{"compound": "amorphous SiO₂ surface carrying 4.1 × 10¹⁴ OH/cm²", "system": "band of the Si-C stretch of CH2 bonded to C and Si (mixed with the skeletal bend at Si bonded to C, two Cl and O; one mode per cell) at the reacting site after the step O-H* + Si(nPr)Cl3 → O-Si(nPr)Cl2* + HCl, 1.5 nm² supercell", "method": "r2SCAN+rVV10", "remark": "one small patch, and a learned potential made the glass; the product may have lower forms", "average interatomic distance in the bonds that stretch [Å]": 1.839, "bond-parallel Cartesian force constant k∥ between the two bonded atoms [eV/Å²]": 15.9, "fraction of the band's vibrational character from the assigned motion [%]": 33}
{"compound": "a-InGaZnO₄ (low density, 4.75 g/cc)", "system": "In atom (neighbours O at 2.07, 2.09, 2.12, 2.17 and 2.28 Å; nearest metal Zn at 3.08 Å; 7.76 Å from the defect) at an O vacancy (charge +1; the missing O was bonded to 2 In, 1 Ga and 1 Zn; nearest metals Ga at 1.9 Å, Zn at 2.4 Å, In at 2.7 Å, In at 2.8 Å and Zn at 3.4 Å)", "method": "HSE06 on r2SCAN geometries", "remark": "a learned potential made the glass; this form is never the stable one in HSE06", "s-projected atomic spin population (PAW sphere) [electrons]": 0.002, "np↑ − np↓ within the atomic PAW sphere [electrons]": 0.000, "on-site d spin population (PAW sphere) [electrons]": 0.000}